DFT results

HSE06 hybrid DFT predicts that the (110) surface of nickel selenate [Cmcm] (terminated by O over Se and 2 O, from the bulk band edges) has an E_vac − E_VBM of 11.01 eV. r2SCAN meta-GGA gives a neutral Hf vacancy in HfFeSi [Pnma] (Hf-rich) an energy of formation with atoms fixed at their unrelaxed positions of 4.29 eV and a change in total magnetic moment of 2.1 μB. r2SCAN+rVV10 gives the (221) surface of cubic perovskite cesium germanium bromide (terminated by half a layer of GeBr2 over CsBr, from the bulk band edges) a CBM depth below vacuum of 3.66 eV. r2SCAN+rVV10 gives the neutral silicon vacancy (VSi) in copper metasilicate [Pmma] (Si-rich) an energy of formation with atoms fixed at their unrelaxed positions of 14.28 eV. DD-RSH-CAM predicts that Zr on Er's site in ErCuS2 [Pnma] (remark: further charges may be stable; 4f levels left out) has a transition level ε(+/0) measured from the VBM of 2.11 eV, a transition level ε(+/0) measured down from the CBM of 0.94 eV, a transition level ε(0/-) measured from the VBM of 2.87 eV and a transition level ε(0/-) measured down from the CBM of 0.18 eV. r2SCAN meta-GGA gives the neutral chromium vacancy (VCr) in Nb2CrB2 [P4/mbm] (Cr-rich) a defect formation energy of 2.11 eV. r2SCAN with HSE06 band edges gives an oxygen interstitial (O_i) in M-LiTa3O8 (growth conditions most conducive to defect formation) a defect formation energy with E_F halfway between the VBM and CBM of 2.85 eV. HSE06 hybrid DFT gives the (101) surface of α-lanthanum sulfide (terminated by La (out of LaS) over S (out of LaS) and S, from the bulk band edges) a CBM depth below vacuum of 3.29 eV.